otherwise H-covered Si(001)-2×1, with its top layer of Ge, reaction SnH2* → Sn* + H2(g) (elimination from an adsorbed fragment; the group's H leaves with one of its own H atoms) bridging the two atoms of one dimer (Ge and Ge), 2.36 nm² supercell / HSE06-D3(BJ)//r²SCAN+rVV10 (remark: not checked against measurements) / reaction energy (to the separated products): 0.19 eV
an extra Ge atom in amorphous SiOCN with 11% H, mean over cells' lowest sites / DD-PBE0 on r²SCAN geometries (remark: not checked against measurements; the glass is a bond-switching model) / transition level above valence band (+2/0): 2.81 eV
dissociative ionization of gaseous TaCl4(NiPr2) by electron impact to give TaCl4, rearranged NiPr2⁺ and 2 outgoing electrons / PBE0-D3(BJ)//ωB97X-D3(BJ) (remark: not checked against measurements) / thermochemical threshold energy at 0 K: 7.86 eV
a-SiO2 with OH coverage of 4.1 nm⁻², surface O atom (bonded to H and Si, and to Hf of the adsorbate; 0.6 Å below the adsorbate-free surface's top heavy atom) beside intact adsorbed Hf(OEt)4, adsorbed at an areal density of 0.34/nm² / PBEsol ΔSCF on r²SCAN+rVV10 geometries (remark: its lab check passed, but had no case like this; one small patch, and a learned potential made the glass; the surface is metastable, as it has a lower form; at best metastable, as a reacted form is lower) / core-level O 1s binding energy (from the vacuum level of the adsorbate-free surface, calibrated to one measured line): 539.28 eV / core-level O 1s binding-energy shift (relative to the substrate's own line): 1.12 eV